Calculated properties

crystal; theory; remark; result
cyclic adsorbate cyclo[CCCH2CH2CCCH2CH2] on an Ir(211) slab; r²SCAN+rVV10//rev-vdW-DF2; the same calculation in rev-vdW-DF2 missed its lab check; E_form using CH4 gas and H2 gas as references 7.05 eV
CoF adsorbed on the Si-terminated CoSi2(111) surface; optB88-vdW//rev-vdW-DF2; "the same calculation in rev-vdW-DF2 missed its lab check; some starts fell apart, so it may be short-lived"; E_form (ref. Co(s), HF(g), H2(g)) -0.48 eV
SiFI on Ni-terminated delta-Ni2Si(100) (axes b < a < c); rev-vdW-DF2; "this method missed its lab check; an adsorbate has partly split"; formation energy (gas-phase reference states: HF, SiH4, HI, H2) -3.74 eV
Mo(CH3C(CH2)(CH3)N) fragment adsorbed on the (111) surface of molybdenum; RPBE//rev-vdW-DF2; the same calculation in rev-vdW-DF2 missed its lab check; formation energy referenced to solid Mo and gas-phase CH4, NH3 and H2 3.67 eV